Simulation summary

UEu2CaO6 in P21/c by r²SCAN → density of states at the Fermi energy including spin-orbit interaction 1.15 per eV per atom
Au6AgPd5 in Cmmm by r²SCAN → density of states at the Fermi energy including spin-orbit interaction 0.37 per eV per atom
Cs2PuBr4 in I4/mmm by r2SCAN+rVV10 → density of states at the Fermi energy including spin-orbit interaction 0.47 per eV per atom
AgICl in C2/m by r2SCAN+rVV10 → density of states at the Fermi energy including spin-orbit interaction 0.21 per eV per atom